When vacancy-mediated calcium diffusion in TiSi₂ (space group No. 70) (on Si's site, paired with a vacancy of Si, axes a < b < c) is calculated with PBEsol on r2SCAN geometries (remark: not checked against measurements; activation energies built on it missed their lab check), the migration barrier (along [1-10]) is 1.86 eV, the upper bound on the migration barrier (in all three dimensions) is 1.94 eV and the top of the highest hop in which the guest moves (above the lowest guest-vacancy pair) is 1.68 eV.
We ran r2SCAN+rVV10 on a surface O atom (bonded to H and Zn, and to Sn of the adsorbate; donating an H bond to O; 0.6 Å above the adsorbate-free surface's top heavy atom) beside the adsorbed product of the step O-H* + Sn(iPr)(NMe2)3 → O-Sn(iPr)(NMe2)2* + HNMe2 on (0001) face of wurtzite-structure ZnO after hydroxylation, carrying 5.6 OH bridges per nm² (coverage 0.92 per nm²) (remark: the slab has an unscreened polarization field; the product may have lower forms) and found that its bond length O-H is 0.98 Å, its bond length O-Zn is 2.04 Å, its bond length O-Sn (to the adsorbate) is 2.10 Å and its hydrogen-bond length from H to its acceptor (donated to O) is 1.97 Å.
We ran HSE06 ΔSCF on r2SCAN+rVV10 geometries on a C atom (bonded to 3 H and Hf) of intact adsorbed Hf(MeCp)2Me(OMe) on hydroxylated monoclinic ZrO₂(-111) surface (4.5 bridging OH/nm²) (coverage 0.75 per nm²) (remark: not checked against measurements) and found that its core-level C 1s binding-energy shift (relative to C bonded to 3 H and Hf in gaseous Hf(MeCp)2Me(OMe)) is -0.54 eV.
When the reaction Ga(CH3)3(g) → Ga(CH3)2* + CH3* (dissociative adsorption; Ga(CH3)2 goes to the N atom and CH3 to the Ga atom) at two bonded surface atoms (bare Ga and bare N) on −1.5% biaxially strained clean GaN(10-10) (1.28 nm² cell) is calculated with ωB97M-V//r2SCAN+rVV10 (remark: not checked against measurements), the adsorption energy before reaction (negative if bound) is -1.82 eV and the reaction energy (from the separated reactants to the product) is -2.72 eV.